With ωB97X-D3(BJ), we obtain for gaseous CrO2(OiPr)2⁻ (doublet, anion of: diisopropoxodioxochromium) a lowest Hirshfeld spin population on one isopropoxo ligand of 0.04 and a highest Hirshfeld spin population on one isopropoxo ligand of 0.05.